DFT results

compound; symmetry; method; result
Ti3Ir2Pd; P4/mmm; SevenNet-0 (machine-learned potential); "isotropic shear modulus μ (Hill approximation) 38.63 GPa; Hill Young's modulus EH 108.3 GPa; elastic constant C11 206.1 GPa; elastic constant C12 154.3 GPa; elastic constant C13 171.9 GPa; elastic constant C33 277.4 GPa"
NiInSn; No. 46; PET-OMat-S (machine-learned potential); "isotropic shear modulus μ (Hill approximation) 32.37 GPa; Hill Young's modulus EH 85.71 GPa; polycrystalline Poisson's ratio ν (Hill average) 0.324; longitudinal acoustic velocity (polycrystalline average) 3.822 km s⁻¹; aggregate shear-wave velocity VS 1.951 km s⁻¹; θD from the mean sound velocity 243.8 K"
TaPt; No. 38; MACE-MPA-0 (machine-learned potential); "isotropic shear modulus μ (Hill approximation) 75.13 GPa; Hill Young's modulus EH 204.5 GPa; polycrystalline Poisson's ratio ν (Hill average) 0.361; longitudinal acoustic velocity (polycrystalline average) 4.296 km s⁻¹; aggregate shear-wave velocity VS 2.003 km s⁻¹; θD from the mean sound velocity 262.8 K"
In2AlGa3Sb6; No. 1; MACE-MPA-0 (machine-learned potential); "isotropic shear modulus μ (Hill approximation) 22.62 GPa; Hill Young's modulus EH 58.40 GPa; polycrystalline Poisson's ratio ν (Hill average) 0.291; HV (empirical estimate) 3.416 GPa; longitudinal acoustic velocity (polycrystalline average) 3.835 km s⁻¹; aggregate shear-wave velocity VS 2.083 km s⁻¹"